First-principles data

Calculations on a free-standing (011) film of 8 cation layers cut from polar orthorhombic (Pca21) ZrO2 (polar axis c, with 1 HCl taken up on each face per 38 Å² cell) with PBEsol on r²SCAN+rVV10 geometries (remark: not checked against measurements) yield a parent-crystal ΔE vs. bulk monoclinic (P21/c) of 52.3 meV per cation.